First-principles data

InGaSe3 in C2/m / WC (remark: doubtful: it includes the strain energy of another functional's geometry) / formation energy: -0.42 eV atom⁻¹